Compound & System & Theory & Remark & Quadrupole coupling C_Q of ¹⁷O [MHz] & Field-gradient asymmetry η \\
\hline
non-crystalline Ga-Zn oxide of metal composition Ga:Zn = 1:2 & O atom (bonded to 1 Ga and 3 Zn; 2.87 Å from the defect) at an O vacancy holding two H (charge +2; as one H on metal and a hydroxyl; the missing O was bonded to 1 Ga and 3 Zn; nearest metals Ga at 1.9 Å, Zn at 1.9 Å, Zn at 2.1 Å, Zn at 2.8 Å and Zn at 3.3 Å) & r²SCAN & such values missed their lab check; a learned potential made the glass & 3.57 & 0.46 \\